DFT results

According to MACE-MPA-0 (machine-learned potential), α-quartz SiO2 has a relative energy E_rel (reference: P6222 structure) of -3.31 meV per atom. According to PBE+D3, GeO2 (I41/amd, No. 141) has a relative energy E_rel (reference: P6222 structure) of -99.27 meV per atom.